DFT results

- the gas-phase ion-pair formation e⁻ + Mo(NtBu)2Me → Mo(NtBu)Me⁻ + NtBu⁺ (rearranged) + e⁻: PBE0-D3(BJ)//ωB97X-D3(BJ) (remark: not checked against measurements) thermochemical threshold at 0 K 9.88 eV
- the gas-phase dissociative electron attachment e⁻ + 2-C5F8 → CF3CCCF2CF2⁻ (rearranged) + F, parent molecule: octafluoro-2-pentyne: ωB97M-V//ωB97X-D3(BJ) (remark: not checked against measurements) thermochemical threshold at 0 K 2.48 eV
- the gas-phase ion-pair formation e⁻ + Rh(NH2)2 → Rh(NH2)⁺ + NH2⁻ + e⁻: r²SCAN-D4//ωB97X-D3(BJ) (remark: not checked against measurements) thermochemical threshold at 0 K 9.79 eV
- electron-impact ion-pair formation from gas-phase CaF<sub>2</sub> giving CaF⁺ and F⁻: B2GP-PLYP-D3(BJ)//ωB97X-D3(BJ) (remark: not checked against measurements) thermochemical threshold at 0 K 8.45 eV
- gas-phase dissociative ionization e⁻ + (SiMe2OMe)2O → CH3OSi(CH3)OSi(CH3)2OCH3 + CH3⁺ + 2 e⁻, parent molecule: 1,3-dimethoxytetramethyldisiloxane: B2GP-PLYP-D3(BJ)//ωB97X-D3(BJ) (remark: not checked against measurements) thermochemical threshold at 0 K 13.75 eV
- electron-impact ion-pair formation from gas-phase AlH<sub>2</sub>I giving AlHI⁺ and H⁻: r²SCAN-D4//ωB97X-D3(BJ) (remark: not checked against measurements) thermochemical threshold at 0 K 9.90 eV
- the gas-phase dissociative electron attachment e⁻ + toluene → C7H7⁻ (SMILES Cc1[c]cccc1) + H: CCSD(T)//ωB97X-D3(BJ) (remark: not checked against measurements) thermochemical threshold at 0 K 3.65 eV
- process TiOF(g) + e⁻ → TiO(g) + F⁺(g) + 2e⁻: CCSD(T)//ωB97X-D3(BJ) (remark: not checked against measurements; some of this molecule's thresholds have a large triples correction) thermochemical threshold at 0 K 23.23 eV
- process YCl<sub>3</sub>(NH<sub>3</sub>)(g) + e⁻ → YCl<sub>2</sub>(NH<sub>3</sub>)(g) + Cl⁺(g) + 2e⁻: B2GP-PLYP-D3(BJ)//ωB97X-D3(BJ) (remark: not checked against measurements) thermochemical threshold at 0 K 18.59 eV
- gas-phase dissociative ionization e⁻ + Mo(O)MeCl → MoMeCl + O⁺ + 2 e⁻: B2GP-PLYP-D3(BJ)//ωB97X-D3(BJ) (remark: not checked against measurements) thermochemical threshold at 0 K 20.53 eV
- dissociative attachment process e + FeF(CO)<sub>4</sub> → F + Fe(CO)<sub>4</sub>⁻ in the gas phase: B2GP-PLYP-D3(BJ)//ωB97X-D3(BJ) (remark: not checked against measurements; spin-contaminated) thermochemical threshold at 0 K 1.69 eV
- gas-phase dissociative ionization e⁻ + MeCH=NH → CH3CNH + H⁺ + 2 e⁻, parent molecule: ethanimine: ωB97M-V//ωB97X-D3(BJ) thermochemical threshold at 0 K 17.49 eV